Calculations on HfPtSi (space group Pnma) with r2SCAN meta-GGA yield an optical absorption per unit volume of a small spherical particle in water between 400 and 700 nm of 12 μm²/μm³ and an optical absorption per unit volume of a small spherical particle in water between 700 and 1350 nm of 2.9 μm²/μm³.
Calculations on orthorhombic SrZnAl3 (space group Cmcm) with r2SCAN meta-GGA yield an optical absorption per unit volume of a small spherical particle in water between 400 and 700 nm of 10 μm²/μm³ and an optical absorption per unit volume of a small spherical particle in water between 700 and 1350 nm of 5.2 μm²/μm³.
With r2SCAN meta-GGA, we obtain for BaAg5Ga2 (space group Immm) an optical absorption per unit volume of a small spherical particle in water between 400 and 700 nm of 30 μm²/μm³ and an optical absorption per unit volume of a small spherical particle in water between 700 and 1350 nm of 3.8 μm²/μm³.
With r2SCAN meta-GGA, we obtain for orthorhombic HgPdIr2O6 (space group Cmmm) an optical absorption per unit volume of a small spherical particle in water between 400 and 700 nm of 14 μm²/μm³ and an optical absorption per unit volume of a small spherical particle in water between 700 and 1350 nm of 9.4 μm²/μm³.
Calculations on tetragonal Ca2AgAu3Zn4 (space group P-4m2) with r2SCAN meta-GGA yield an optical absorption per unit volume of a small spherical particle in water between 400 and 700 nm of 23 μm²/μm³ and an optical absorption per unit volume of a small spherical particle in water between 700 and 1350 nm of 3.0 μm²/μm³.
Calculations on Rh3Zn2Ga (space group P4/mmm) with r2SCAN meta-GGA yield an optical absorption per unit volume of a small spherical particle in water between 400 and 700 nm of 18 μm²/μm³ and an optical absorption per unit volume of a small spherical particle in water between 700 and 1350 nm of 8.1 μm²/μm³.
With r2SCAN meta-GGA, we obtain for tetragonal Sc2TaPt9 (space group P4/mmm) an optical absorption per unit volume of a small spherical particle in water between 400 and 700 nm of 7.1 μm²/μm³ and an optical absorption per unit volume of a small spherical particle in water between 700 and 1350 nm of 2.6 μm²/μm³.
Calculations on orthorhombic TiNb2Ir (space group Ama2) with r2SCAN meta-GGA yield an optical absorption per unit volume of a small spherical particle in water between 400 and 700 nm of 10 μm²/μm³ and an optical absorption per unit volume of a small spherical particle in water between 700 and 1350 nm of 2.9 μm²/μm³.
With r2SCAN meta-GGA, we obtain for BaNi4As2 (space group R-3m) an optical absorption per unit volume of a small spherical particle in water between 400 and 700 nm of 25 μm²/μm³ and an optical absorption per unit volume of a small spherical particle in water between 700 and 1350 nm of 6.1 μm²/μm³.
With r2SCAN meta-GGA, we obtain for orthorhombic Cr2RhIr (space group Cmmm) an optical absorption per unit volume of a small spherical particle in water between 400 and 700 nm of 11 μm²/μm³ and an optical absorption per unit volume of a small spherical particle in water between 700 and 1350 nm of 3.2 μm²/μm³.
With r2SCAN meta-GGA, we obtain for hexagonal Y3RuIn3Sn2 (space group P-62m) an optical absorption per unit volume of a small spherical particle in water between 400 and 700 nm of 9.3 μm²/μm³ and an optical absorption per unit volume of a small spherical particle in water between 700 and 1350 nm of 3.7 μm²/μm³.
Calculations on rhombohedral BaPtCuGa (space group R3m) with r2SCAN meta-GGA yield an optical absorption per unit volume of a small spherical particle in water between 400 and 700 nm of 30 μm²/μm³ and an optical absorption per unit volume of a small spherical particle in water between 700 and 1350 nm of 5.9 μm²/μm³.